AgGaTe2 [P-4m2] by r2SCAN+rVV10 -> formation energy -0.27 eV per atom; vs lab value: AgGaTe2 (I-42d): formation enthalpy -140.2 kJ/mol
Bi3SbTe6 [Cm] by r2SCAN+D4 -> formation energy -0.24 eV per atom
spinel MgTm2S4 by the study of doping limits (r2SCAN, against HSE06's band edges) -> n-type Fermi-level limit below EC -0.61 eV, p-type pinning level E_pin − E_VBM 0.58 eV, lower of the n-type and p-type doping limits -0.61 eV
PrCu2Ge2 [I4/mmm], (102) surface by r2SCAN -> surface formation energy 1.22 J/m^2